| Compound | System | Functional | Mean length of the stretching bonds [Å] |
|---|---|---|---|
| low-cristobalite SiO2(101) (single-silanol coverage: 4.9 nm⁻²) | band of the Si-O stretch of OH bonded to Si (the higher in wavenumber of 2 such; one mode per cell) at the reacting site before the step Al-O-H* + Hf(NMe2)4 → Al-O-Hf(NMe2)3* + HNMe2 (earlier: AlMe3 monomer binds at O-H and loses Me as CH4, then H2O replaces the grafted group's Me with OH, releasing CH4 (twice)), 1.6 nm² supercell | rev-vdW-DF2 | 1.624 |